DFT results

DFT (r2SCAN) run on hexagonal Zr2Zn2GaAl [P-6m2] finished: energy of formation = -0.5 eV/atom